Calculated properties

LaMg8Ni4 in I4/mmm, No. 139 / r2SCAN / ⟨V_Bader⟩(La): 25.6 Å^3 / ⟨V_Bader⟩(Mg): 8.7 Å^3 / ⟨V_Bader⟩(Ni): 34.5 Å^3
Sr2CaZn4Ga3 in P-4m2, No. 115 / r2SCAN / width of the energy range where the principal components of Re ε differ in sign: 0.00 eV / mean imaginary part of the interband dielectric function from 800 to 2500 nm: 29